Computed values

* bixbyite diindium trioxide, pair made of a substitutional Mg impurity at the In site and a substitutional Mo impurity at the In site, charge +1, spin 1/2, on the In site with 6 O at a mean 2.18 Å and the In site with 6 O at a mean 2.19 Å, about C1 symmetry, nucleus: In with 6 O at 2.10 to 2.39 Å, 3.39 Å from the atom with the most spin: r2SCAN on HSE06 geometries (remark: rough, as it's sensitive to the k-mesh; the isotropic part lacks core polarization) Fermi contact hyperfine parameter a of ¹¹⁵In 71.6 MHz, axial hyperfine parameter b for indium-115 (with A∥ = a + 2b) 0.81 MHz
* zinc blende indium monophosphide in F-43m, substitutional As impurity at the In site, charge +1, spin 1/2, about Td symmetry, nucleus: In with 4 P at 2.55 to 2.61 Å, 2.61 Å from the atom with the most spin, mean of 12 alike: r2SCAN on HSE06 geometries (remark: the isotropic part lacks core polarization; in a test radical the isotropic part was over 25% off the all-electron value) Fermi contact hyperfine parameter a of ¹¹⁵In -13.8 MHz, axial hyperfine parameter b for indium-115 (with A∥ = a + 2b) 1.28 MHz